DFT results

Crystal; Space group; Method; Result
Cu3HgCo4S8; R-3m; PET-OMat-S (machine-learned potential); "G_VRH 30.21 GPa; Hill-averaged Young's modulus 81.70 GPa; single-crystal elastic constant C11 130.2 GPa; single-crystal elastic constant C12 48.43 GPa; single-crystal elastic constant C13 61.51 GPa; single-crystal elastic constant C33 280.7 GPa"
Al2C3Nb2Ti3; R3m; PET-MAD-S 1.6 (machine-learned potential); "G_VRH 124.9 GPa; Hill-averaged Young's modulus 298.7 GPa; single-crystal elastic constant C11 332.5 GPa; single-crystal elastic constant C12 79.67 GPa; single-crystal elastic constant C13 94.46 GPa; single-crystal elastic constant C33 274.9 GPa"
BeSe2; Pa-3; GGA-PBEsol; "G_VRH 53.65 GPa; Hill-averaged Young's modulus 131.4 GPa; single-crystal elastic constant C11 126.5 GPa; single-crystal elastic constant C12 56.05 GPa; single-crystal elastic constant C44 71.14 GPa; ν_VRH 0.225"
BaKSb; F-43m; PET-MAD-S 1.6 (machine-learned potential); "G_VRH 11.12 GPa; Hill-averaged Young's modulus 28.11 GPa; single-crystal elastic constant C11 38.87 GPa; single-crystal elastic constant C12 10.37 GPa; single-crystal elastic constant C44 9.41 GPa; ν_VRH 0.264"
Cd2Mg3S6Zn; Pm; PET-OMAD-S (machine-learned potential); "G_VRH 17.53 GPa; Hill-averaged Young's modulus 47.93 GPa; highest Γ-point phonon frequency of the simulation cell 356.1 cm-1; alloy formation enthalpy from the R3m parent compounds CdZn2S3 and CdMg2S3 3.761 meV atom⁻¹; ν_VRH 0.367; longitudinal sound speed in the polycrystalline material 4.963 km/s"
Pd20AgAu3; I4/mmm; EAM (force field); "G_VRH 44.52 GPa; Hill-averaged Young's modulus 123.6 GPa; highest Γ-point phonon frequency of the simulation cell 209.0 cm-1; alloy formation enthalpy from the P4/mmm parent compounds Pd5Au and Pd5Ag -0.626 meV atom⁻¹; ν_VRH 0.389; longitudinal sound speed in the polycrystalline material 4.340 km/s"
ScAl2Si; I-4m2; PET-MAD-S 1.6 (machine-learned potential); "G_VRH 69.71 GPa; Hill-averaged Young's modulus 166.4 GPa; single-crystal elastic constant C11 159.2 GPa; single-crystal elastic constant C12 68.25 GPa; single-crystal elastic constant C13 40.88 GPa; single-crystal elastic constant C33 194.8 GPa"
Hf4N4O; I4/m; MACE-MPA-0 (machine-learned potential); "G_VRH 109.4 GPa; Hill-averaged Young's modulus 277.7 GPa; single-crystal elastic constant C11 302.9 GPa; single-crystal elastic constant C12 168.5 GPa; single-crystal elastic constant C13 114.2 GPa; single-crystal elastic constant C33 407.8 GPa"